Computed values

| formula | space group | case | theory | remark | surface energy [J/m²] |
|---|---|---|---|---|---|
| orthorhombic Ga$_{2}$AlSb$_{3}$ | Cmc2$_{1}$ | (100)-oriented surface, 19.4 Å thick film | MACE-MPA-0 (machine-learned potential) | - | 0.40 |
| tetragonal NiAu$_{4}$Ag | P4/mmm | (101)-oriented surface, 11.1 Å thick film | HSEsol | doubtful: it includes the strain energy of another functional's geometry | 1.42 |
| Bi3Se3O | P63/m | (0001) surface, 6.0 Å film | DFT (PBEsol) | - | 0.28 |
| monoclinic NiAuSn$_{4}$ | P2$_{1}$/c | (001)-oriented surface, 6.6 Å thick film | DFT (PBEsol) | - | 0.42 |
| HfTiSiGe | P21/m | (010) surface, 5.5 Å film | DFT (PBEsol) | - | 1.87 |
| HfNbN2 | Pbcm | (110) surface, 8.0 Å film | r²SCAN+SOC | doubtful: it includes the strain energy of another functional's geometry | 2.52 |
| tetragonal Cd$_{2}$ZnSeTe$_{2}$ | I$\bar{4}$m2 | (100)-oriented surface, 6.6 Å thick film | DFT (r2SCAN) | - | 0.33 |
| orthorhombic Y$_{2}$Cu$_{2}$Ga | Immm | (100)-oriented surface, 4.1 Å thick film | PET-OMAD-S (machine-learned potential) | - | 1.30 |
| orthorhombic germanium(IV) oxide | Pnma | (100)-oriented surface, 7.2 Å thick film | PBEsol+D3 | doubtful: it includes the strain energy of another functional's geometry | 1.26 |
| tetragonal Ir$_{8}$Pt | I4/mmm | (101)-oriented surface, 10.4 Å thick film | DFT (PBEsol) | - | 3.21 |
| hexagonal Sc$_{4}$InC$_{2}$S | P$\bar{6}$m2 | (11$\bar{2}$0)-oriented surface, 6.7 Å thick film | vdW-DF3-opt1 | doubtful: it includes the strain energy of another functional's geometry | 1.64 |
| orthorhombic LaRu$_{2}$AlO$_{6}$ | Pmn2$_{1}$ | (110)-oriented surface, 8.9 Å thick film | DFT (PBEsol) | - | 1.23 |
| monoclinic Ti$_{3}$Cu$_{2}$Al$_{4}$ | C2/m | (001)-oriented surface, 6.8 Å thick film | DFT (r2SCAN) | - | 1.81 |
| Y4HfN5 | I4/m | (110) surface, 16.0 Å film | DFT (LDA) | doubtful: it includes the strain energy of another functional's geometry | 2.08 |
| tetragonal Pd$_{5}$Au$_{4}$Bi | P4/mmm | (110)-oriented surface, 7.1 Å thick film | r²SCAN+SOC | doubtful: it includes the strain energy of another functional's geometry | 1.01 |
| orthorhombic GaB$_{2}$As$_{2}$Sb | Imm2 | (100)-oriented surface, 3.5 Å thick film | DFT (PBEsol) | - | 0.67 |
| hexagonal FeCo$_{5}$ | P$\bar{6}$2m | (10$\bar{1}$0)-oriented surface, 3.7 Å thick film | MACE-MPA-0 (machine-learned potential) | - | 2.57 |
| cubic ZrPtZn$_{2}$ | F$\bar{4}$3m | (110)-oriented surface, 4.5 Å thick film | DFT (r2SCAN) | - | 1.51 |
| trigonal RbKZn$_{2}$P$_{2}$ | P$\bar{3}$m1 | (11$\bar{2}$0)-oriented surface, 8.1 Å thick film | HSE12 | doubtful: it includes the strain energy of another functional's geometry | 0.49 |
| tetragonal Ti$_{3}$TaIn$_{2}$ | P4/mmm | (110)-oriented surface, 4.6 Å thick film | DFT (PBEsol) | - | 1.78 |
| orthorhombic cupric molybdate | Cmcm | (110)-oriented surface, 14.4 Å thick film | r²SCAN+rVV10 | doubtful: it includes the strain energy of another functional's geometry | 2.30 |
| hexagonal KPbP | P6$_{3}$mc | (11$\bar{2}$0)-oriented surface, 8.3 Å thick film | DFT (LDA) | doubtful: it includes the strain energy of another functional's geometry | 0.54 |
| tetragonal TaGa$_{2}$Al | I4/mmm | (100)-oriented surface, 15.2 Å thick film | DFT (r2SCAN) | - | 1.73 |
| triclinic CaNbO$_{4}$ | P$\bar{1}$ | (110)-oriented surface, 3.7 Å thick film | DFT (PBEsol) | - | 0.55 |